Calculated properties

Crystal, Theory, Shortest distance across [Å], Interface dipole [eV]
Bi2SiO5(100) with a CuCl(100) overlayer, r2SCAN+rVV10, 1.95, 1.21